First-principles data

When CsOsNO3 (010) [Pnma] (7.3 Å film) is calculated with HISS+SOC (remark: doubtful: it includes the strain energy of another functional's geometry), the surface formation energy is 0.10 J/m².
We ran HSE on Nb2VSi2 (100) [P4/mbm] (13.0 Å film) (remark: doubtful: it includes the strain energy of another functional's geometry) and found that its surface formation energy is 2.82 J/m².
We ran WC on La3NPBi (010) [P21/m] (8.6 Å film) (remark: doubtful: it includes the strain energy of another functional's geometry) and found that its surface formation energy is 0.99 J/m².
When PdNiCu2 (10-10) [R-3m] (6.0 Å film) is calculated with WC (remark: doubtful: it includes the strain energy of another functional's geometry), the surface formation energy is 2.26 J/m².
We ran r²SCAN on Zr3IrNi2Zn3 (10-10) [P-62m] (12.2 Å film) and found that its surface formation energy is 2.11 J/m².
We ran r²SCAN+SOC on SrAu2ZnSn (100) [I-4m2] (6.6 Å film) (remark: doubtful: it includes the strain energy of another functional's geometry) and found that its surface formation energy is 0.83 J/m².
We ran GGA-PBEsol on InAl4P3Sb2 (11-20) [R3m] (8.2 Å film) and found that its surface formation energy is 0.63 J/m².
We ran PET-OMat-S (machine-learned potential) on Ti2WMoC4 (11-20) [R3m] (7.6 Å film) and found that its surface formation energy is 2.57 J/m².